## P63/mmc AuSn(10-11) on Pa-3 MgSe2(100)
r2SCAN+rVV10 with HSE06 band edges results
remark: this method failed a lab check: a barrier's change between two metals on one substrate
n-SBH: 1.10 eV
p-SBH: 1.57 eV